First-principles data

[r²SCAN] calcium nickel boride (CaNi12B6) (space group R-3m): formation energy = -0.36 eV per atom
[r²SCAN] MgNiGe (space group Pnma): formation energy = -0.37 eV per atom
[rev-vdW-DF2] SiICl2 (space group P2_1/c): formation energy = -0.93 eV per atom
[r2SCAN+rVV10] silver magnesium tin selenide (Ag2MgSnSe4) (space group I-42m): formation energy = -0.55 eV per atom